Simulation summary

* polar-oriented Al0.25Ga0.75N with Si3N4 overlayers, Ga atom (bonded to 1 H at 1.55 Å and 3 N at 1.98 to 1.99 Å; bonded to the added H; 0.7 Å into the Al0.25Ga0.75N from the interface at the metal face (0001) of Al0.25Ga0.75N) at interstitial H (charge -1; 0.9 Å into the amorphous Si3N4 from the interface at the metal face (0001) of Al0.25Ga0.75N) in a stack: HSE06 (remark: one small model of the interface; a bond of the stack has broken) ground-state intrinsic atomic orbital charge q_IAO of Ga 0.64 e
* all-amorphous Al2O3-on-InGaZn4O7 stack, Ga atom (bonded to 4 O at 1.82 to 1.86 Å; 2.9 Å from the defect's centre; 0.5 Å into the amorphous InGaZn4O7 from the interface) at interstitial O (charge 0; 0.3 Å into the amorphous Al2O3 from the interface) in a stack: HSE06 (remark: one small model of the interface) ground-state intrinsic atomic orbital charge q_IAO of Ga 1.10 e